Calculated properties

SrYCuTeS2 (Cmcm, no. 63)
functional: r2SCAN+rVV10
remark: elastically unstable
density: 4.70 g/cm³

bismuth dioxide (R3m, no. 160)
functional: r²SCAN
density: 9.52 g/cm³

Ba2Pd4In3Bi (P-4m2, no. 115)
functional: r²SCAN
density: 8.27 g/cm³

CoPd4Ag (P4/mmm, no. 123)
functional: r²SCAN
density: 11.1 g/cm³

Sr2NiIr3Sn4 (P-4m2, no. 115)
functional: r²SCAN
density: 9.65 g/cm³

Cu2FeTi3(PO4)6 (P1, no. 1)
functional: r2SCAN+U
density: 3.35 g/cm³

NH4Ga(NH3)F4 (C2/m, no. 12)
functional: r2SCAN+rVV10
density: 2.75 g/cm³

SrTe2O6 (P312, no. 149)
functional: r²SCAN
density: 5.25 g/cm³

BaTa2F11 (Ibam, no. 72)
functional: r²SCAN
density: 4.98 g/cm³

NbPt (Pmma, no. 51)
functional: r²SCAN
density: 14.7 g/cm³

Sc8InGa2 (Immm, no. 71)
functional: r²SCAN
density: 4.18 g/cm³

UCuPO (P4/nmm, no. 129)
functional: r²SCAN
density: 9.75 g/cm³

CePdSb (P63/mmc, no. 194)
functional: r²SCAN
density: 8.20 g/cm³

europium digermanide (Cmmm, no. 65)
functional: r²SCAN
density: 6.97 g/cm³
observed: EuGe2 (hexagonal, EuGe2 type, P-3m1): density = 6.67 g/cm³ (pycnometry)

CaAuScS3 (Cmcm)
functional: r²SCAN
remark: elastically unstable
density: 4.70 g/cm³

BaSbTe2F (P4/nmm, no. 129)
functional: r2SCAN+rVV10
density: 5.85 g/cm³